bare Mo(110), full inhibitor layer of trimethoxy(propyl)silane (bound by Si(nPr)(OMe)3 → SiC5H13O2* + CH2O* + ½ H2), 1.54 nm² cell, 2.0 molecules per nm²
functional: r²SCAN+rVV10
remark: the first product reacted further
largest opening diameter after removal of the most weakly bound molecule: 4.0 Å
surface coverage θ from the molecules' van der Waals radii: 0.97
diameter of the largest pinhole in the layer: 0.8 Å
mean thickness of the molecular layer, from the surface to each molecule's top atom: 6.0 Å

a-SiO2 slab with 4.1 surface OH per nm², full inhibitor layer of butanoic acid (bound by nPrCOOH + OH* → C4H7O2* + H2O), 1.45 nm² periodic slab, molecular surface concentration 3.4 nm⁻²
functional: r²SCAN+rVV10
remark: one patch of a glass that a learned potential made; the slab has a lower form
largest opening diameter after removal of the most weakly bound molecule: 3.6 Å
surface coverage θ from the molecules' van der Waals radii: 0.82
diameter of the largest pinhole in the layer: 2.8 Å
mean thickness of the molecular layer, from the surface to each molecule's top atom: 3.8 Å

pristine W(110), full inhibitor layer of pentanenitrile (bound by BuCN → C5H8N* + ½ H2), 1.48 nm² periodic slab, molecular surface concentration 2.7 nm⁻²
functional: r²SCAN+rVV10
largest opening diameter after removal of the most weakly bound molecule: 3.8 Å
surface coverage θ from the molecules' van der Waals radii: 0.86
diameter of the largest pinhole in the layer: 2.5 Å
mean thickness of the molecular layer, from the surface to each molecule's top atom: 4.2 Å

amorphous Al2O3 with 7.2 OH per nm², full inhibitor layer of methanethiol (bound by MeSH + OH* → CH3S* + H2O), 1.11 nm² cell, 4.5 molecules per nm²
functional: r²SCAN+rVV10
remark: one patch of a glass that a learned potential made; the full layer is unfavourable at 200 °C and 100 Pa; the slab has a lower form
largest opening diameter after removal of the most weakly bound molecule: 4.3 Å
surface coverage θ from the molecules' van der Waals radii: 0.74
diameter of the largest pinhole in the layer: 3.0 Å
mean thickness of the molecular layer, from the surface to each molecule's top atom: 2.1 Å